r²SCAN run on RbLiZnO2 [No. 12] finished: static ε_r = 9.6
GGA-PBEsol run on 33R-SiC finished: static ε_r = 10.6; vs measured: SiC (4H, P63mc): static permittivity 10.2
GGA-PBEsol run on BeZn3S2Se2 [No. 6] finished: static ε_r = 9.2
r²SCAN run on RbIrS2 [R3m] finished: static ε_r = 9.5
GGA-PBEsol run on MgCdZn2S4 [No. 8] finished: static ε_r = 8.6
GAM run on NaGeCl3 [No. 161], (0001) in-plane biaxial strain of +0.75% finished: static ε_r = 5.7
r²SCAN run on Ga4SeSTe4 [P1] finished: static ε_r = 11.3
r²SCAN run on chalcopyrite CuBSe2 [I-42d], +1.5% biaxial strain in the (001) plane finished: static ε_r = 10.0
GGA-PBEsol run on BaSrAg2S2Se [No. 8] (remark: doubtful) finished: static ε_r = 13.4
r²SCAN run on MgCdZn2Te2S2 [No. 3] finished: static ε_r = 9.5
r²SCAN run on Cu2CdHfSe2Te2 [No. 42], (001) in-plane biaxial strain of -0.5% (remark: doubtful) finished: static ε_r = 12.0
GGA-PBEsol run on LaLu3Se4F4 [No. 44] finished: static ε_r = 14.0